First-principles data

When La$_2$Fe$_2$Al$_2$C (C2/m) ((001) biaxial strain, ε = -0.8%) is calculated with r2SCAN meta-GGA, the volume per atom is 19 A^3/atom.